crystal; symmetry; theory; DOS within ~0.4 eV of EF [states/eV per atom]
Ca₂ZnNSb; P4/mmm; r²SCAN; 0.106
ScNi₄Au; F4̄3m; HSE; 0.496